DFT results

Compound  Symmetry  Case  Method  Remark  Result  experiment
Tm2MgTiO6  P21/c  -  r2SCAN  -  modulus of rigidity 101 GPa; Young's modulus E 256 GPa  -
CsZnF4  C2/c  -  r2SCAN  -  magnetic moment per atom 0.0 μ_B/atom  -
Hf5Te4  I4/m  (110) surface  r2SCAN  -  workfunction 3.5 eV  -
CaMg6Ga2  P4/mmm  -  r2SCAN  -  lowest formation energy of an A_B + B_A antisite defect pair 0.88 eV  -
Ca3Au2Bi2  Immm  -  r²SCAN+rVV10  -  magnetic moment per atom 0.0 μ_B/atom  -
CoGa6Ge2  P-62m  -  r2SCAN  with most of the surface rearranged  elongation of the crystal's equilibrium form 1; flatness of the equilibrium crystal habit 1.09; average surface energy of the equilibrium crystal shape 0.529 J/m²; energy of formation for a particle 5 nanometres in size 0.141 eV/atom; sphericity of the equilibrium crystal shape 0.95  -
CuCd2InS4  I-42m  pair: Cd Cu  PET-MAD, in a cluster expansion on structures that the potential relaxed and DFT didn't  not scaled to DFT  DFT-scaled ordering energy (ML potential cluster expansion) 12 meV/atom  -
RbCu2Sb2  I4/mmm  -  r2SCAN  -  magnetic moment per atom 0.0 μ_B/atom  -
Ba3Pt2O7  Cc  -  r²SCAN+rVV10  -  calculated density 7.95 g/cm³; E_hull (compound itself excluded from the hull) 87 meV/atom; cohesive energy 5.14 eV/atom  Ba3Pt2O7 (hexagonal, P-62c): density = 7.99 g/cm³
NbCoSi  Pnma  (210) surface, no spin  r2SCAN  -  workfunction 4.6 eV  -
Pr3Si6N11  P4bm  -  HSE06  4f levels left out  theoretical E_gap 4.1 eV  -
ZrWSi  Pnma  -  PBEsol  -  bulk modulus 203 GPa  -